| Formula | Symmetry | Functional | Total (electronic + ionic) dielectric constant |
|---|---|---|---|
| NaNi(SO4)F·2H2O | P2_1/m, monoclinic | r2SCAN+U and HSE06 | 6.2 |
| CsSr(N3)3 | C2/c, monoclinic | r2SCAN meta-GGA | 7.1 |
| MgV4O10 | P-1, triclinic | r2SCAN+U and HSE06 | 17.2 |
| B-type erbium monosilicate | - | r2SCAN meta-GGA | 10.7 |
| CrGeON | Pmc2_1, orthorhombic | r2SCAN and HSE06 | 13.0 |
| CoC4O4·4H2O | C2/c, monoclinic | r2SCAN+U+rVV10 and HSE06 | 6.2 |
| CaLaMgNbO6 | Cm | r2SCAN meta-GGA | 35.9 |
| Ga2SnO4 | Ama2, orthorhombic | r2SCAN meta-GGA | 15.0 |
| GdMnGe2O7 | Cmme, orthorhombic | r2SCAN+U and HSE06 | 12.0 |
| BaCa2(PO4)2 | R-3, rhombohedral | r2SCAN meta-GGA | 12.6 |
| lanthanum oxysulfate | C2/c, monoclinic | r2SCAN meta-GGA | 14.6 |
| BaZn2(BO3)2 | P-1, triclinic | r2SCAN meta-GGA | 11.6 |
| CaSbAsO6 | P-31c, trigonal | r2SCAN meta-GGA | 9.5 |
| Sm2O2Te | I4/mmm | r2SCAN meta-GGA | 20.6 |
| ScAlO3 | P21/m | r2SCAN meta-GGA | 9.8 |
| Hf3SiO8 | P-43m, cubic | r2SCAN meta-GGA | 18.3 |